Simulation summary

1. IGZO (InGaZnO4) (space group P2/m), F–Hf defect pair (F_{i}–Hf_{In}), ordered-cation cell, In site, coordination number 6 (O), d_avg = 2.19 Å, M = 1 μB (q = +1), M = 0 μB (q = 0), metastable at q = 0: HSE06 + one-dimensional multiphonon theory (remark: other routes probably dominate; such values missed their lab check badly, and real capture can be far faster) direct MPE electron capture cross section at 300 K (initial charge +1) 3.6e-16 cm², direct MPE electron capture cross section at 150 K (initial charge +1) 8.7e-16 cm², direct MPE electron capture cross section at 450 K (initial charge +1) 2.1e-16 cm², C_n (300 K, direct multiphonon capture, defect charge q = +1 before capture) 8.4e-09 cm³/s, apparent activation energy for thermally activated electron capture, from σ_n(T) near 300 K, capture at charge +1 -0.04 eV, direct multiphonon-emission cross section for valence-band hole capture at 300 K, q = 0 2.9e-17 cm²